Calculated properties

Compound; Space group; System; Theory; Remark; Result
Cu; Fm-3m; cleavage along a (111) plane doped with Ru at Cu sites, 4.52 Ru per nm² or 1 per 4 primitive cells of the plane, neutral cell, cut between atomic planes 2.06 Å apart; DFT-r2SCAN; not checked against measurements; "change in the work of rigid separation from the pure host value, per ruthenium atom 0.32 eV; critical cleavage stress σc for rigid separation 24.8 GPa; relative change in cohesive strength (peak traction) vs. the pure crystal 11.3 %"
Pt; Fm-3m; cleavage through a sheet of Ru on Pt sites in the (111) plane, 3.72 Ru per nm² or 1 per 4 primitive cells of the plane, neutral cell, cut between atomic planes 2.27 Å apart; r2SCAN+rVV10 on r2SCAN geometries; not checked against measurements; "change in the work of rigid separation from the pure host value, per ruthenium atom 0.62 eV; rigid-block cohesive strength estimated at the separation of maximum traction in r2SCAN 32.6 GPa; relative change in cohesive strength vs. the pure crystal (estimated at the r2SCAN peak-stress separation) 9.2 %"